## CoIr5Rh4 in P4/mmm, no. 123, Ag_Ir (site 2 of 3), 20% Ag
r2SCAN results
unit-cell edge length a: 2.709 angstrom
c: 19.14 angstrom
mean distance between the dopant and its 12 nearest neighbours: 2.785 angstrom
ΔV_atom/V_atom: 2.597 %

## Y3Ru2Al9 in Immm, neutral Al-on-Y antisite (17-fold site), 28-atom cell, from the pure elements
r2SCAN results
E_form: 2.6 eV